## pristine C54 TiSi2(001), surface Ti atom (bonded to 8 Si, and to As of the adsorbate; level with the adsorbate-free surface's top heavy atom) beside intact adsorbed AsH3, θ = 0.64 nm⁻²
r2SCAN+rVV10 results
remark: the thin slab distorts; the surface is metastable, as it has a lower form; at best metastable, as a reacted form is lower
min. Ti-Si bond distance: 2.53 Å
maximum bond distance r_max(Ti–Si): 2.88 Å
Ti–As(ads) bond length: 2.68 Å